DFT results

formula, symmetry, case, functional, remark, specific surface energy [J m⁻²]
MgZrN2(110), I4_1/amd, 7.9 Å thin film, DFT-LDA, doubtful: it includes the strain energy of another functional's geometry, 2.91
alpha-GaF3(10-10), -, 5.8 Å thin film, DFT (PBEsol), -, 0.68
Nb6CN2(10-10), P-31m, 9.2 Å thin film, rev-vdW-DF2, doubtful: it includes the strain energy of another functional's geometry, 2.98
Co2PtNi2, R-3m, "(10-11) surface, 6.7 Å film", PET-OMat-S (machine-learned potential), -, 2.16
ScIrGa2(001), P2_1/m, 9.6 Å thin film, PET-OMAD-S (machine-learned potential), -, 1.14
FeCoSi(010), Pnma, 5.6 Å thin film, DFT (PBEsol), -, 2.47
BaMg2Ag2Ga2(11-20), R-3m, 11.3 Å thin film, r2SCAN meta-GGA, -, 0.80
KAuC2(110), P4/mmm, 12.0 Å thin film, BEEF-vdW, -, 0.20
MnBiS2Cl(010), Pnma, 7.7 Å thin film, r2SCAN+rVV10, not the ground state; doubtful: it includes the strain energy of another functional's geometry, 0.54
Rh2Ga2Ge(10-10), P-3m1, 14.3 Å thin film, AM05, doubtful: it includes the strain energy of another functional's geometry, 1.65
hexagonal ZrO, P-62m, "(10-10) surface, 16.7 Å film", optB86b-vdW, doubtful: it includes the strain energy of another functional's geometry, 2.50
ZnHfN2(110), I-42d, 5.0 Å thin film, MACE-MPA-0 (machine-learned potential), -, 1.63
Y2PtSi(001), P2_1/m, 21.9 Å thin film, HSEsol+SOC, doubtful: it includes the strain energy of another functional's geometry, 1.39
ZrAuIn(10-10), P-62m, 18.7 Å thin film, DFT-LDA, doubtful: it includes the strain energy of another functional's geometry, 1.88
Ag2ZnF5(010), Cmcm, 10.8 Å thin film, r2SCAN meta-GGA, -, 0.22
Li3Ba2TaN4(001), C2/c, 4.8 Å thin film, BEEF-vdW, doubtful: it includes the strain energy of another functional's geometry, 0.77
Ag2TeS3(010), Cc, 17.0 Å thin film, DFT (PBEsol), -, 0.31
ScRu4Sn3(100), I4/mmm, 11.2 Å thin film, DFT (PBEsol), -, 1.75
BaSr4Ca8, C2/m, "(100) surface, 12.6 Å film", DFT (PBEsol), -, 0.53
Fe5Pt4Pd(110), P2/m, 6.9 Å thin film, HSE12s, doubtful: it includes the strain energy of another functional's geometry, 1.73
Au5Cu(10-10), P-62m, 4.2 Å thin film, PET-OMat-S (machine-learned potential), -, 0.93
Zr4C2TeSe, P-6m2, "(11-20) surface, 8.7 Å film", HSE06 hybrid DFT, doubtful: it includes the strain energy of another functional's geometry, 1.90
PdIn2(100), I4/mcm, 9.8 Å thin film, r2SCAN meta-GGA, -, 0.83
MgZnS2, Pnma, "(100) surface, 9.4 Å film", mBEEF, doubtful: it includes the strain energy of another functional's geometry, 0.43
Sc2Fe3Al, P63/mmc, "(10-10) surface, 12.9 Å film", DFT (PBEsol), -, 2.16
Ag2Zn3Ga2, C2/m, "(001) surface, 6.5 Å film", r2SCAN meta-GGA, -, 0.63
VSnO2(11-20), R-3m, 9.1 Å thin film, r2SCAN meta-GGA, -, 0.83
Ti5AlPb2, I4/mcm, "(101) surface, 9.3 Å film", WC, doubtful: it includes the strain energy of another functional's geometry, 1.73
Ir2Si, Pnma, "(010) surface, 4.0 Å film", TM, doubtful: it includes the strain energy of another functional's geometry, 2.84
Sc2In3N5(11-20), R3m, 3.5 Å thin film, PET-OMAD-S (machine-learned potential), -, 1.32
LaOH(11-20), R-3m, 6.0 Å thin film, DFT (PBEsol), -, 0.90
Cu8Al(110), I4/mmm, 10.8 Å thin film, r2SCAN meta-GGA, -, 1.77